Q: What does LDA give for VSi2 (Fddd)?
A: The N(E) within ~0.2 eV of E$_{F}$ is 0.486 states/eV per atom.